First-principles data

crystal & symmetry & system & method & volume per atom [Å³ per atom] \\
\hline
TiWRu2 & P4/mmm & -1.5% (001) biaxial strain & r²SCAN & 14.4 \\